First-principles data

Ge substituting for Si in BeHfSi [P63/mmc] (1 in 24) was studied in DFT-PBEsol, where its substitution energy E_sub equals 0.31 eV.
A P-on-Si substitution (P(Si)) in tetragonal GeSiC [No. 119] (site fraction 1/10) was studied in DFT-HSE06, where its substitution energy E_sub equals 1.14 eV.